Within LDA, Cd2BiAsS6 (P312) (remark: doubtful: it includes the strain energy of another functional's geometry) is found to have an E − E(P-31m order, 67% unlike pairs) of -2.026 meV/atom.